Calculated properties

Q: What does r2SCAN meta-GGA give for an O atom (bonded to 2 In and 1 Zn; 2.13 Å from the defect) at an O vacancy (charge +2; the missing O was bonded to 1 In and 3 Zn; nearest metals Zn at 1.9 Å, Zn at 2.1 Å, In at 2.6 Å, Zn at 2.9 Å and Ga at 3.3 Å) in a-InGaZnO₄ obtained at a quenching rate of 270 K ps⁻¹ (remark: not checked against measurements; a learned potential made the glass; includes a lasting rearrangement of the glass; without the cell's charged background, about 0.2 eV higher per unit of positive charge; with the core hole its sign may differ)?
A: The initial-state O 1s binding-energy shift (relative to its element's mean in the defect-free film) is -0.03 eV and the initial-state O 1s binding-energy shift (relative to the same atom without the defect) is 0.46 eV.